Calculated properties

HSE06 predicts that an oxygen monovacancy in rutile (titania) (charge 0, spin 1, about C1 symmetry, nucleus: Ti with 6 O at 1.98 to 2.05 Å, 5.45 Å from the atom with the most spin) (remark: hardly checked against measurements for such a metal; the orbital term is left out, and may be large) has a ⁴⁷Ti anisotropic hyperfine coupling b (A∥ = a + 2b) of 6.41 MHz.